Simulation summary

When the reaction Ru(CH2CHCHCH2)(PhEt)* → Ru(PhEt)* + CH2CHCHCH2* on Ru(0001) precovered with 7.5 H per nm² (1.59 nm² cell, PhEt: ethylbenzene) is calculated with harmonic transition-state theory on optB88-vdW//rev-vdW-DF2 (remark: the same calculation in rev-vdW-DF2 missed its lab check on clean surfaces' barriers; the barrier may be far too high, as the path may not begin at the reactant's lowest pose; DFT didn't follow the whole path; may be too fast, as any rise to the separated fragments isn't counted), the log10(k_1/s⁻¹), forward step, T = 200 °C is 2.0, the log10(k_1/s⁻¹), forward step, T = 300 °C is 3.9, the log10(k_1/s⁻¹), forward step, T = 400 °C is 5.2 and the log10 of the reactive uptake coefficient at 300 °C, excluding site blocking by the layer is 0.0.

When the surface step Mo(CH3)F4* + H* → MoF4* + CH4* on the (110) face of molybdenum is calculated with harmonic transition-state theory on r2SCAN+rVV10//rev-vdW-DF2 (remark: the same calculation in rev-vdW-DF2 missed its lab check on barriers; only an estimate, as no saddle converged), the 200 °C forward rate constant per site at unit coverages, log10(k/s⁻¹) is 0.5, the 300 °C forward rate constant per site at unit coverages, log10(k/s⁻¹) is 2.8, the 400 °C forward rate constant per site at unit coverages, log10(k/s⁻¹) is 4.4 and the log10(k_rev/s⁻¹) at 300 °C, per site at unit coverages is 0.2.